PBEsol on HSE06 geometries run on bixbyite indium(III) oxide [Ia-3], In-site Al paired with In-site Mg, charge 0, spin 1/2, on the In site with 6 O at a mean 2.18 Å and the In site with 6 O at a mean 2.19 Å, about C1 symmetry, nucleus: In with 6 O at 2.12 to 2.26 Å, 2.26 Å from the atom with the most spin (remark: a lower, rearranged state exists) finished: quadrupolar coupling constant CQ of ¹¹⁵In = -149 MHz, ∫(ρ↑ − ρ↓) dV over the atom's Voronoi cell = -0.005 electrons